DFT results

crystal & symmetry & functional & shear modulus [GPa] & Young's modulus [GPa] & expt. \\
\hline
Zr6CoBi2 & P-62m & r2SCAN & 63 & 160 & - \\
YSc₃O₆ & Ia3̄, No. 206 & PBEsol & 77 & 200 & - \\
ZnAlAsS & Pmn21 & r2SCAN & 40 & 101 & - \\
half-Heusler YPdBi & - & r2SCAN & 42 & 109 & - \\
TiTaC₂ & R3̄m, No. 166 & r2SCAN & 223 & 536 & - \\
gamma-TiAl & P4/mmm & r2SCAN & 77 & 189 & TiAl (γ, P4/mmm): shear modulus 70.1 GPa, Young's modulus 175 GPa \\
Ba₃Y₄O₉ & R32, No. 155 & r2SCAN & 50 & 131 & - \\
anti-CdI2-type Ta₂C & - & r2SCAN+rVV10 & 152 & 385 & - \\
kappa-Hf₉W₄B & - & PBEsol & 69 & 180 & - \\
huttonite (ThSiO₄) & - & r2SCAN & 72 & 187 & - \\
L12 Fe₃Ge & - & r2SCAN & 74 & 194 & - \\
Mn6GeSi & P4/mmm & r2SCAN & 93 & 227 & - \\